DFT results

With hybrid DFT (HSE06), we obtain for YScTa2Ir4Sb3P (Pm) a density of 11.48 g/cm³, a mean distance to the nearest neighbour of 2.585 Å, a lattice constant a of 6.237 Å, a lattice constant b of 4.370 Å, a lattice constant c of 8.811 Å and a β of the conventional cell of 90.80 °.